[r²SCAN+rVV10] C20H22N4O6 [P-1, triclinic]: conduction-band density-of-states effective mass = 11 m0, effective density of states in the conduction band at 300 K = 8.6e+20 cm^-3, energy separation to the next conduction band = 0.01 eV, effective mass (holes) = 4.1 m0, density of states effective mass of holes = 4.2 m0, NV (300 K) = 2.1e+20 cm^-3
[DFT (r2SCAN)] Li3Sc3ZrSe8 [R-3m]: conduction-band density-of-states effective mass = 1.0 m0, effective density of states in the conduction band at 300 K = 2.7e+19 cm^-3, energy separation to the next conduction band = 0.02 eV, effective mass (holes) = 0.53 m0, density of states effective mass of holes = 1.3 m0, NV (300 K) = 3.8e+19 cm^-3
[r²SCAN+rVV10] Al2Rb4S5 [Pna2_1, orthorhombic]: conduction-band density-of-states effective mass = 0.34 m0, effective density of states in the conduction band at 300 K = 5e+18 cm^-3, energy separation to the next conduction band = 0.66 eV, effective mass (holes) = 9.1 m0, density of states effective mass of holes = 9.6 m0, NV (300 K) = 7.5e+20 cm^-3
[DFT (r2SCAN)] indium tellurate (In2TeO6) [P4_2/mnm, tetragonal]: conduction-band density-of-states effective mass = 0.23 m0, effective density of states in the conduction band at 300 K = 2.8e+18 cm^-3, energy separation to the next conduction band = 2.40 eV, effective mass (holes) = 2.1 m0, density of states effective mass of holes = 1.9 m0, NV (300 K) = 6.7e+19 cm^-3
[DFT (r2SCAN)] Ca2(BO3)(OH)·H2O [P1]: conduction-band density-of-states effective mass = 0.54 m0, effective density of states in the conduction band at 300 K = 1e+19 cm^-3, energy separation to the next conduction band = 2.02 eV, effective mass (holes) = 6.6 m0, density of states effective mass of holes = 14 m0, NV (300 K) = 1.3e+21 cm^-3
[r²SCAN+rVV10] SmPm2K3Te6 [C2/m, monoclinic]: conduction-band density-of-states effective mass = 1.3 m0, effective density of states in the conduction band at 300 K = 3.7e+19 cm^-3, energy separation to the next conduction band = 0.26 eV, effective mass (holes) = 0.53 m0, density of states effective mass of holes = 1.0 m0, NV (300 K) = 2.6e+19 cm^-3
[r²SCAN+rVV10] RbK3Cl4 [Pm-3m]: conduction-band density-of-states effective mass = 0.44 m0, effective density of states in the conduction band at 300 K = 7.4e+18 cm^-3, energy separation to the next conduction band = 1.05 eV, effective mass (holes) = 3.3 m0, density of states effective mass of holes = 8.7 m0, NV (300 K) = 6.4e+20 cm^-3
[r²SCAN+U] NiBa3Sb2O9 [P6_3/mmc, hexagonal]: conduction-band density-of-states effective mass = 0.37 m0, effective density of states in the conduction band at 300 K = 5.7e+18 cm^-3, separation between the lowest conduction band and the next one of the same spin = 0.40 eV, effective mass (holes) = 2.1 m0, density of states effective mass of holes = 5.4 m0, NV (300 K) = 3.2e+20 cm^-3
[r²SCAN+rVV10] C16H24N2NiO14S2 [P-1, triclinic]: conduction-band density-of-states effective mass = 6.4 m0, effective density of states in the conduction band at 300 K = 4e+20 cm^-3, separation between the lowest conduction band and the next one of the same spin = 0.27 eV, energy offset to the CBM of the other spin channel = 0.00 eV, effective mass (holes) = 4.4 m0, density of states effective mass of holes = 7.1 m0
[r²SCAN+rVV10] C8H16N2O4 [P2_1/c, monoclinic]: conduction-band density-of-states effective mass = 13 m0, effective density of states in the conduction band at 300 K = 1.2e+21 cm^-3, energy separation to the next conduction band = 0.00 eV, effective mass (holes) = 31 m0, density of states effective mass of holes = 21 m0, NV (300 K) = 2.5e+21 cm^-3
[r²SCAN+rVV10] C12H10Cl2N2 [P2_1/c, monoclinic]: conduction-band density-of-states effective mass = 6.9 m0, effective density of states in the conduction band at 300 K = 4.5e+20 cm^-3, energy separation to the next conduction band = 0.00 eV, effective mass (holes) = 4.9 m0, density of states effective mass of holes = 4.4 m0, NV (300 K) = 2.3e+20 cm^-3
[r²SCAN+rVV10] HgRbCl2F [P2_1/m, monoclinic]: conduction-band density-of-states effective mass = 0.56 m0, effective density of states in the conduction band at 300 K = 1.1e+19 cm^-3, energy separation to the next conduction band = 0.83 eV, effective mass (holes) = 3.9 m0, density of states effective mass of holes = 7.3 m0, NV (300 K) = 5e+20 cm^-3